Calculated properties

Compound	Symmetry	Case	Theory	Remark	Total spin magnetic moment of the cell [μ_B]	Largest local spin magnetic moment μ_spin [μ_B]
elpasolite-type FeLiK2F6	Fm-3m	F-site Cl (ClF), 1/24 substitution	PBEsol+U	-	20	4.271
wolframite InTaO4	P2/c	Pt substituting for Ta, 12.5% Pt	r2SCAN meta-GGA	-	1	0.326
MgZrTiO5	Cm	neutral Ti vacancy (site 2 of 2), 48-atom cell	GGA-PBEsol	-	2	0.580
trigonal carborundum	P3m1	Si-site Ir (IrSi) (site 5 of 5), 1/20 substitution	GGA-PBEsol	doubtful	0.500	0.164